Simulation summary

With PBE0, we obtain for the Sn_Hf–Sr_Hf pair in monoclinic hafnium oxide (remark: the host may rearrange around Sn_Hf–Sr_Hf(0)) a metastable trap level Et − Ev (0/−) of 1.70 eV.